Formula, Symmetry, Theory, Compressive thermal stress along a per unit temperature rise in a fixed cell at room temperature [MPa/K], Thermal pressure slope ∂Pth/∂T along b at room temperature [MPa/K], Compressive thermal stress along c per unit temperature rise in a fixed cell at room temperature [MPa/K]
wurtzite GaN, P63mc, DFT (r2SCAN), 2.3, 2.3, 2.1
SrPd₂Si₂, "I4/mmm, tetragonal", DFT (r2SCAN), 4.4, 4.4, 3.1
GeSi3, P-4m2, DFT (r2SCAN), 0.98, 0.98, 0.98
Mn₃O₄, "I4₁/amd, tetragonal", r2SCAN+U, 2.5, 2.5, 3.2
ThCr2Si2-type SmIr₂Si₂, -, DFT (r2SCAN), 3.8, 3.8, 3.6
Mo₂C, "P-31m, trigonal", DFT (r2SCAN), 4.9, 4.9, 5.4
V₃GeC, "Cmcm, orthorhombic", DFT (r2SCAN), 3.9, 5.7, 5.3
WRu7, P-6m2, DFT (r2SCAN), 5.4, 5.4, 7.4
Zr₃O, "R-3c, rhombohedral", DFT (r2SCAN), 2.7, 2.7, 3.0
V₂GaC, "P6₃/mmc, hexagonal", DFT (r2SCAN), 4.0, 4.0, 4.3
ilmenite-type ZnGeO₃, "R-3, rhombohedral", DFT (r2SCAN), 4.6, 4.6, 4.7
löllingite (FeAs₂), -, DFT (r2SCAN), 3.9, 3.7, 2.9
LaPd, "Cmcm, orthorhombic", DFT (r2SCAN), 2.4, 2.8, 3.0
C40 TaSi2, P6222, DFT (r2SCAN), 3.9, 3.9, 4.7
Hf₃Ge₂, "P4/mbm, tetragonal", DFT (r2SCAN), 3.5, 3.5, 3.2
Ti₂CN, "P4/mmm, tetragonal", DFT (r2SCAN), 5.7, 5.7, 5.5
TiCuSn, "P6₃mc, hexagonal", DFT (r2SCAN), 4.5, 4.5, 1.3
beta-Sn, I41/amd, DFT (r2SCAN), 2.9, 2.9, 4.3
BaAgAs, "P6₃/mmc, hexagonal", r2SCAN+rVV10, 2.5, 2.5, 1.9
Ti₅Al₂C₃, "R-3m, rhombohedral", DFT (r2SCAN), 3.2, 3.2, 2.7
CuBS2, I-42d, DFT (r2SCAN), 3.4, 3.4, 2.4
CaNb₃O₆, "Immm, orthorhombic", DFT (r2SCAN), 2.8, 4.8, 3.1
Zn₄BeS₅, "I-4m2, tetragonal", DFT (r2SCAN), 1.7, 1.7, 1.8
LaCu₂, "P6/mmm, hexagonal", DFT (r2SCAN), 3.1, 3.1, 2.1
TiNiSi-type MnCoGe, -, DFT (r2SCAN), 4.6, 5.5, 5.9
BaMgGe, "P4/nmm, tetragonal", DFT (r2SCAN), 1.9, 1.9, 1.5
Cu2GaAlS4, I-4, DFT (r2SCAN), 2.3, 2.3, 2.1
SrSi₂O₅, "Cmce, orthorhombic", DFT (r2SCAN), 4.0, 3.1, 3.5
tetragonal Ni₃P, -, DFT (r2SCAN), 7.5, 7.5, 7.7
CuAl₃P₂Se₂, "P-4m2, tetragonal", DFT (r2SCAN), 1.3, 1.3, 1.5
BaGa₄O₇, "Pmn2₁, orthorhombic", DFT (r2SCAN), 0.45, 0.82, 1.2
ZrMoP, P-62m, DFT (r2SCAN), 3.8, 3.8, 4.8